Simulation summary

Compound; Space group; Functional; Remark; Computed Eg [eV]
SrCdSi; P6_3/mmc, no. 194; HSE06; -; 0.00
BiInS2; P2_1/m, no. 11; HSE06; -; 0.23
Si(PO4)(OH); C2/c, no. 15; HSE06; -; 7.91
SmRu2; P63/mmc; r2SCAN; 4f levels left out; 0.00
TlUVO6; C2; HSE06; -; 3.88
Rb3RuH7; Fmm2, no. 42; HSE06; -; 3.98
Pd5Au2Zn; I4/mmm, no. 139; HSE06; -; 0.00
Ca3Ce2NpN6; C2/m, no. 12; HSE06; -; 1.59
La2WN4; Fddd, no. 70; HSE06; -; 2.41
V2MnPd8; C2/m; r2SCAN; -; 0.00
Rb3PbCr2Br9; Cm, no. 8; HSE06; -; 1.83
La2Rh3CuGe4; P-4m2, no. 115; HSE06; -; 0.00
C14H14MoO6; P-1, no. 2; HSE06; -; 3.47
Ag2TaNbO6; P4/mmm, no. 123; r2SCAN; -; 1.87
CsTiSnBr6; C2; HSE06; -; 2.51
CaAg(SeO3)2; C2/c, no. 15; HSE06; -; 1.90
C9H12N2O3S; P-1, no. 2; HSE06; -; 3.81
ScZr2ZnO; P4/mmm, no. 123; r2SCAN; -; 0.00
KPb2P5O15; Pc; HSE06; -; 5.78
TlBa2BiS5; Cmc2_1, no. 36; HSE06; -; 1.23
Y4P3Se; I4/mmm, no. 139; r2SCAN; -; 0.00
CaAgBr4; P21/c; HSE06; -; 1.19
C11H11N3O2; P-1, no. 2; HSE06; -; 1.84
La6AgIn5; Cmmm, no. 65; r2SCAN; -; 0.00